(N2H5)2(C6O4Cl2) (P21/c) was studied in r2SCAN+rVV10 shifted to the HSE06 gap, where its index of refraction at 589 nm for light polarized 23° from the c-axis equals 1.74, its index of refraction along b at a wavelength of 589 nm equals 1.81 and its refractive index for 589 nm light polarised at an angle of 12° to the a-axis equals 2.37.
Within r2SCAN shifted to the HSE06 gap, trigonal NbTiLaO6 (P-31c) is found to have an ordinary-ray index of refraction at a wavelength of 589 nm of 2.20 and a refractive index nc at 589 nm of 2.10.
orthorhombic NbO2I (Pnma) was studied in r2SCAN+rVV10 shifted to the HSE06 gap, where its na(589 nm) equals 3.03, its index of refraction along b at a wavelength of 589 nm equals 2.79 and its refractive index nc at 589 nm equals 2.79.
Within r2SCAN+rVV10 shifted to the HSE06 gap, rhombohedral U3CdCs2S8 (R3m) is found to have an ordinary-ray index of refraction at a wavelength of 589 nm of 3.23 and a refractive index nc at 589 nm of 2.00.
Within r2SCAN shifted to the HSE06 gap, rhombohedral CuV3P6O24 (R3) is found to have an ordinary-ray index of refraction at a wavelength of 589 nm of 2.57 and a refractive index nc at 589 nm of 2.55.
Within r2SCAN shifted to the HSE06 gap, rhombohedral PaFrF6 (R-3) is found to have an ordinary-ray index of refraction at a wavelength of 589 nm of 1.52 and a refractive index nc at 589 nm of 1.54.
Within r2SCAN+rVV10 shifted to the HSE06 gap, monoclinic C18H20 (P21/c) is found to have an index of refraction at 589 nm for light polarized 24° from the c-axis of 1.75, an index of refraction along b at a wavelength of 589 nm of 1.75 and a refractive index for 589 nm light polarised at an angle of 50° to the a-axis of 1.89.
Within r2SCAN shifted to the HSE06 gap, rhombohedral Rb3B6O10Br (R3m) is found to have an ordinary-ray index of refraction at a wavelength of 589 nm of 1.63 and a refractive index nc at 589 nm of 1.60.
Within r2SCAN shifted to the HSE06 gap, LiRhP4O12 (C2/c) is found to have a refractive index for 589 nm light polarised at an angle of 42° to the a-axis of 1.71, an index of refraction along b at a wavelength of 589 nm of 1.72 and an index of refraction at 589 nm for light polarized 15° from the c-axis of 1.77.
orthorhombic PaSr2LiS5 (Cmc21) was studied in r2SCAN+rVV10 shifted to the HSE06 gap, where its na(589 nm) equals 2.57, its index of refraction along b at a wavelength of 589 nm equals 2.65 and its refractive index nc at 589 nm equals 2.40.
Within r2SCAN shifted to the HSE06 gap, rhombohedral BaZrF6 (barium hexafluorozirconate) (R-3) is found to have an ordinary-ray index of refraction at a wavelength of 589 nm of 1.54 and a refractive index nc at 589 nm of 1.58.
KMnCrCl5 (C2/c) was studied in r2SCAN+U+rVV10 shifted to the HSE06 gap, where its refractive index for 589 nm light polarised at an angle of 6° to the a-axis equals 1.69, its index of refraction along b at a wavelength of 589 nm equals 1.72 and its index of refraction at 589 nm almost perpendicular to the ab-plane equals 1.75.
monoclinic CsNa2Be6B5O15 (C2) was studied in r2SCAN shifted to the HSE06 gap, where its refractive index for 589 nm light polarised at an angle of 25° to the a-axis equals 1.54, its index of refraction along b at a wavelength of 589 nm equals 1.55 and its index of refraction at 589 nm for light polarized 38° from the c-axis equals 1.58.
monoclinic ordered MnBr0.5Cl1.5 (C2/m) was studied in r2SCAN+U+rVV10 shifted to the HSE06 gap, where its refractive index at 589 nm normal to the bc plane equals 1.85, its refractive index nc at 589 nm equals 1.90 and its index of refraction along b at a wavelength of 589 nm equals 1.90.
Within r2SCAN+rVV10 shifted to the HSE06 gap, RbAgYBr5 (C2/c) is found to have a refractive index for 589 nm light polarised at an angle of 31° to the a-axis of 1.84, an index of refraction at 589 nm for light polarized 49° from the c-axis of 1.87 and an index of refraction along b at a wavelength of 589 nm of 1.88.
C14H11N3O2S (P-1) was studied in r2SCAN+rVV10 shifted to the HSE06 gap, where its refractive index for 589 nm light polarised at an angle of 24° to the a-axis equals 1.66, its n (λ = 589 nm, E at 35° to b) equals 2.00 and its index of refraction at 589 nm for light polarized 40° from the c-axis equals 2.16.